Simulation summary

r²SCAN predicts that monoclinic Sr2SiCN4 in C2/m, No. 12 ((001) biaxial strain, ε = -1.6%) has a calculated minimum vertical band gap of 1.794 eV.
HSE predicts that tetragonal La5AgS8 in I-4, No. 82 has a calculated minimum vertical band gap of 2.824 eV and a directional harmonic mean hole mass ⟨1/m_h*⟩⁻¹ of 1.140 m_0.
MN15 predicts that rhombohedral LaAlS3 in R-3c, No. 167 (+3% axial strain along [1-100] at fixed cross-section) (remark: doubtful: the cells may differ in a second way, such as a distortion that only some of them made, so their differences needn't come from the stated change) has a calculated minimum vertical band gap of 4.058 eV.
HSE predicts that triclinic NF in P-1, No. 2 has a calculated minimum vertical band gap of 6.181 eV.
HSE gives triclinic NbV3O10 in P1, No. 1 (pressurized to 6 GPa) a calculated minimum vertical band gap of 2.979 eV.
HSE predicts that ilmenite-type ZnTiO3 has a calculated minimum vertical band gap of 4.861 eV and a directional harmonic mean hole mass ⟨1/m_h*⟩⁻¹ of 1.347 m_0. Experimentally, it has a band gap of 3.1 eV.
HSE06+D3 gives CS14 in R-3m (at 1.5 GPa) a calculated minimum vertical band gap of 3.545 eV.
WC predicts that orthorhombic Al4B3Sb7 in Imm2, No. 44 has a calculated minimum vertical band gap of 0.319 eV.
HSE predicts that monoclinic Rb2K2AgAuP2 in Pm, No. 6 has a calculated minimum vertical band gap of 1.715 eV.
evGW@r2SCAN gives monoclinic Sr3MoO6 in C2/m, No. 12 (pressurized to 10 GPa) a calculated minimum vertical band gap of 4.947 eV and a median optical transition energy of 10.51 eV.
HSE predicts that monoclinic PbCd4S3Se2 in C2/m, No. 12 has a calculated minimum vertical band gap of 1.894 eV.
rev-vdW-DF2 gives cubic GeF4 in I-43m, No. 217 (pressurized to 3 GPa) a calculated minimum vertical band gap of 5.181 eV.
MN15 predicts that Pb5MgSe3S3 in P4/mmm (remark: doubtful) has a calculated minimum vertical band gap of 1.982 eV.
HSE06+D3 gives trigonal Pt5S8Se2 in P-3m1, No. 164 (pressurized to 0.5 GPa) a calculated minimum vertical band gap of 1.456 eV.
TM predicts that monoclinic InAlO2 in Cm, No. 8 has a calculated minimum vertical band gap of 0.824 eV.
HSE gives monoclinic In2Ga2Al2PN5 in C2, No. 5 a calculated minimum vertical band gap of 1.306 eV.